amorphous InGaZnO4 (cooled at 3 K/ps), Ga atom (bonded to 5 O; 3.92 Å from the defect) (the lower in coupling of 2 such) at interstitial H (charge -1; as H on metal; nearest metals Ga at 1.7 Å, Zn at 1.9 Å, Ga at 2.4 Å, Ga at 2.6 Å and Ga at 3.2 Å); r²SCAN (remark: such values missed their lab check; a learned potential made the glass; usually not the lowest form at this charge); nuclear quadrupole coupling constant C_Q of ⁷¹Ga -22.5 MHz; η (EFG) 0.55